We ran r²SCAN molecular dynamics on the recoil ejection of H from the surface of α-cristobalite SiO2(101) with 4.9 single silanols per nm² (kick along the outward normal to the H atom, which has 1 H-O bond to the surface and is outermost, 1.63 nm² cell at 0 K) (remark: not checked against measurements) and found that its estimated final outward KE of ejected H following a recoil of 7.426 eV is 0.22 eV and its estimated final outward KE of ejected H following a recoil of 8.095 eV is 1.13 eV.